When Bi at the Σ9 (111)/(-1-15)[1-10] asymmetric tilt grain boundary in fcc Cu (substituting for Cu 1.6 Å from the boundary plane, one solute atom per 1.00 nm²) is calculated with r²SCAN (remark: this method missed its lab check), the E_seg vs. substitutional solute in bulk Cu (E_seg < 0: segregation favored) is -0.62 eV.